compound; space group; system; theory; remark; effective mass of electrons [mₑ]
SnGe₂N₄; R3m; -; GLLB-SC; -; 0.16
SnSe; -; two-dimensional structure; PBEsol; doubtful; 0.13
ordered MoS₀.₂₅Se₁.₇₅; P3m1; (0001)-plane biaxial strain: +1.6%; GFN1-xTB (tight binding); doubtful: it relaxed to a cell whose proportions differ from the given one's by over 8%; 0.88
Li₃SbS₄; I4̄3m; -; PBEsol; doubtful; 1.08